Calculated properties

## amorphous InGaZnO4, O atom (bonded to 1 Ga and 2 Zn at 1.86 to 1.98 Å), defect-free, quenched sample 6
r2SCAN with semicore states results
remark: such values missed their lab check; a learned potential made the glass
C_Q (e²qQ/h) of ¹⁷O: -3.26 MHz

## a-In–Ga–Zn–O with cation ratio In:Ga:Zn = 1:4:1, O atom (bonded to 1 In and 2 Ga; 3.39 Å from the defect) at interstitial H (charge +1; as a hydroxyl; nearest metals In at 2.4 Å, Ga at 2.5 Å, Ga at 2.6 Å, Ga at 2.8 Å and Ga at 3.0 Å)
DFT (r2SCAN) results
remark: such values missed their lab check; a learned potential made the glass
C_Q (e²qQ/h) of ¹⁷O: 6.35 MHz
asymmetry parameter of the nuclear quadrupole interaction: 0.25

## amorphous In-Ga-Zn oxide (In:Ga:Zn = 4:2:3), O atom (bonded to 2 In and 1 Ga at 1.90 to 2.11 Å), defect-free, quenched sample 1
HSE06 on r2SCAN geometries results
remark: such values missed their lab check; a learned potential made the glass
C_Q (e²qQ/h) of ¹⁷O: 5.35 MHz

## amorphous In-Ga-Zn oxide (In:Ga:Zn = 2:2:1), O atom (bonded to 3 In and 1 Zn at 2.13 to 2.25 Å), defect-free, quenched sample 5
HSE06 on r2SCAN geometries results
remark: such values missed their lab check; a learned potential made the glass
C_Q (e²qQ/h) of ¹⁷O: 3.00 MHz